Calculated properties

When Zn2CrGe2 (zinc chromium germanide) (Imm2) is calculated with PET-OMat-S (machine-learned potential), the atomic volume is 18.0 A^3/atom.
When HfWO5 (hafnium tungsten oxide) (I4mm) (at 20 gigapascals) is calculated with GGA-PBEsol, the atomic volume is 13.7 A^3/atom.
We ran HSE06@PBE on Mg2SnSiN4 (I-4) (+0.75% uniaxial strain along [100]) and found that its calculated E_g (direct) is 3.808 eV.
When ordered MgSn0.5Si0.5O3 (R3) (uniaxial strain ∥ [0001]: -1.5%) is calculated with GGA-PBEsol (remark: doubtful), the hole eff. mass (directional harmonic avg.) is 2.093 m0.
When Mo3S4Se2 (P-3m1) is calculated with GGA-PBEsol, the D(E_F) is 0.444 states/eV per atom.
We ran PBE+D3(BJ) on NbWS2Se2 (Pm) and found that its near-Fermi-level density of states (DOS, window half-width ≈ 0.4 eV) is 0.379 states/eV per atom.
When ordered W0.5Mo0.5Se0.25Te1.75 (Pm) (uniaxial strain ∥ [010]: -0.5%) is calculated with HSE06@PBE, the calculated energy band gap is 1.16 eV.
We ran GGA-PBEsol on ordered GaP0.75As0.25 (Cm) (uniaxial strain ∥ [010]: -3%) and found that its hole eff. mass (directional harmonic avg.) is 0.166 m0.
We ran GGA-PBE on NaLaHf2O6 (P4/mmm) (at 9 GPa) (remark: doubtful) and found that its hole eff. mass (directional harmonic avg.) is 1.642 m0.
We ran GW (G0W0 from PBE) on WO3 (tungsten oxide) (Pm-3m) (+2% isotropic strain within the (001) plane) and found that its calculated E_g (direct) is 1.746 eV. Measurements on unstrained WO3 (P21/c) find a smallest direct gap of 3.5 eV (direct optical gap, photoelectrochemical).
We ran r²SCAN on an ultrathin sheet of ZrSnSe4 (zirconium tin selenide) (under an in-plane biaxial strain of +1.5%) and found that its EA is 6.23 eV.
When Ba2HfTe4 (I4/mmm) is calculated with GGA-PBEsol, the formation enthalpy is -1.27 eV/atom.
When δ2-MoN (+0.5% isotropic strain within the (0001) plane) is calculated with SCAN, the near-Fermi-level density of states (DOS, window half-width ≈ 0.2 eV) is 0.462 states/eV per atom and the average v_F is 7.150 10⁵ m/s.
We ran rSCAN on TiV3O8 (P2/m) and found that its near-Fermi-level density of states (DOS, window half-width ≈ 0.4 eV) is 0.403 states/eV per atom, its spin polarisation of the electronic states near the Fermi level is 99.56 % and its highest spin magnetic moment among all atomic sites is 1.301 μ_B.
We ran GFN1-xTB (tight binding) on ordered Si0.125Ge0.875 (P-43m) and found that its atomic volume is 24.0 A^3/atom.
We ran PET-OMAD-S (machine-learned potential) on intermetallic PdAu7 (Cmmm) and found that its bulk elastic modulus is 167 GPa.
We ran MACE-MPA-0 (machine-learned potential) on TiVSi4 (titanium vanadium silicide) (Amm2) (remark: without LO-TO splitting) and found that its highest phonon wavenumber at q = 0 (without LO–TO splitting) is 418 cm-1.
We ran GGA-PBE on intermetallic CoNi2Cu (C2/m) and found that its magnetic moment per atom is 0.69 μ_B/atom.
When ordered Cd0.25Zn0.75S0.75Se0.25 (Cm) (biaxially strained by +1.6% in the (001) plane, cell otherwise fixed) is calculated with LDA, the average electron effective mass is 0.11 m0.
We ran GGA-PBEsol on TiSi3O8 (P3m1) and found that its a-axis length is 5.381 angstrom, its lattice parameter c is 8.979 angstrom, its mass per unit volume is 1.918 g/cm³, its mean nearest-neighbor separation is 1.630 angstrom, its shortest bond length from Ti to its first coordination sphere is 1.770 angstrom and its d_max from Ti to its first coordination shell is 1.812 angstrom.
We ran SevenNet-0 (machine-learned potential) on Li2NbBiO6 (lithium niobium bismuth oxide) (R3) (uniaxial strain ∥ [1-100]: -1.6%) and found that its atomic volume is 12.3 A^3/atom.
We ran LDA (VWN) on intermetallic CoCuAl2 (Cmme) and found that its calculated energy band gap is 0.00 eV.
We ran PET-OMat-S (machine-learned potential) on NbP (niobium phosphide) (I41md) (-2% isotropic strain within the (110) plane) and found that its atomic volume is 15.7 A^3/atom.
We ran r²SCAN on PdAu2In3 (R3m) and found that its a-axis length is 4.542 angstrom, its lattice parameter c is 22.31 angstrom, its mass per unit volume is 10.56 g/cm³, its mean nearest-neighbor separation is 2.730 angstrom, its shortest bond length from In to its first coordination sphere is 2.692 angstrom and its d_max from In to its first coordination shell is 3.387 angstrom.
When an ultrathin sheet of Bi4OSe5 is calculated with r²SCAN (remark: doubtful), the IP is 5.98 eV.
We ran HSE06@PBE on Ba2O3 (barium oxide) (I41md) and found that its calculated E_g (direct) is 4.996 eV.
We ran GGA-PBEsol on Ti2CN (P4/mmm) (at 8 GPa) and found that its a-axis length is 2.976 angstrom, its lattice parameter c is 4.213 angstrom, its mass per unit volume is 5.418 g/cm³, its mean nearest-neighbor separation is 2.104 angstrom, its shortest bond length from N to its first coordination sphere is 2.104 angstrom and its d_max from N to its first coordination shell is 2.107 angstrom.
We ran GGA-PBE on PrFe5Ge (P63/mmc) and found that its a-axis length is 4.933 angstrom and its lattice parameter c is 19.54 angstrom.
When NbSTe (F-43m) is calculated with GGA-PBE, the atomic volume is 25.2 A^3/atom.
When NbTiO4 (niobium titanium oxide) (I-4m2) is calculated with GGA-PBE, the atomic volume is 12.5 A^3/atom.
We ran MACE-MPA-0 (machine-learned potential) on ZrMoN2 (P-3m1) (+2% uniaxial strain along [1-100], other dimensions held) and found that its elastic strain energy is 5.019 meV per atom and its stress along the uniaxial loading direction (positive for tension) is 6.838 GPa.
When an ultrathin sheet of ReSTe is calculated with GGA-PBEsol (remark: doubtful), the vacuum work function is 3.93 eV.